Computed values

Compound, Space group, Case, Method, Remark, Ionization potential [eV], measured
hexagonal ErH3O3 (0001), #176, 7.0 Å thick film, r²SCAN, not the ground state, 5.39, -
In4GaAsSb4, R3m, "(11-20) surface, 6.7 Å film", HSEsol, doubtful: this k-mesh is coarse for a metal, 5.04, -
tetragonal RbAuC2 (110), #123, 15.8 Å thick film, SCAN, -, 4.94, -
Ga2TeSe, -, "neutral Te vacancy in a sheet, 32-atom cell", HISS, doubtful, 5.86, -
SnHg3S4, I-42m, "(100) surface, 15.0 Å film", r²SCAN, -, 4.90, -
orthorhombic SnGe2 (110), #74, "H-passivated thin film, t = 11.9 Å", HSEsol, doubtful: this k-mesh is coarse for a metal, 4.81, -
Rb2ZrCl4Br2, I4/m, "(101) surface, 6.0 Å film", GGA-PBEsol, -, 6.76, -
HMnCl3, P-1, "sheet, 2 layers", rVV10, not the ground state, 6.14, -
orthorhombic Cd2SeTe (100), #31, 6.7 Å thick film, HSE06@PBE, -, 5.93, -
Cd4HgSeTe4, Cm, "(010) surface, 6.8 Å film", LDA, -, 5.34, -
tetragonal Cs2MgCl4 (100), #139, 5.1 Å thick film, GGA-PBEsol, -, 5.91, -
PbClI, P4/nmm, "(100) surface, 7.1 Å film", r2SCAN+rVV10, -, 6.59, -
monoclinic LaAl3O6 (001), #15, 8.2 Å thick film, HISS, -, 7.56, -
orthorhombic AlSiP3 (001), #62, 6.1 Å thick film, LDA, -, 5.34, -
rhombohedral ScIn3GaN5 (11-20), #160, 5.2 Å thick film, rMS-RPBEl, -, 4.52, -
hexagonal RbAlPH (11-20), #186, 5.9 Å thick film, HSE03, -, 3.81, -
AlAsSiS, -, "In substituting for Al in a sheet, 1 in 12", PBEsol+D3(BJ), doubtful, 5.79, -
orthorhombic Cs2SnBrI3 (100), #71, 11.5 Å thick film, GGA-PBEsol, -, 4.59, -
tetragonal CdF2 (110), #136, 14.5 Å thick film, r²SCAN, -, 8.40, "CdF2 (Fm-3m): ionisation energy = 11.7 eV (photoemission threshold, Ar-sputtered and annealed surface, UPS)"
Rb2TeO2F4, -, "(110)-oriented slab, ~10 Å slab cut parallel to {10-10} of the hexagonal parent structure, with Tl occupying the outermost Rb sites", LDA, -, 6.79, -
orthorhombic Ba5Sb4 (001), #64, 18.0 Å thick film, r²SCAN, -, 2.53, -
cubic Sr2NF (001), #227, 7.9 Å thick film, GGA-PBEsol, -, 2.52, -
Ge2Si3, C2/c, "(100) surface, 8.7 Å film, hydrogen-capped", LDA, -, 5.08, -
trigonal CuGaTe2 (11-20), #156, 8.5 Å thick film, LDA, -, 4.87, -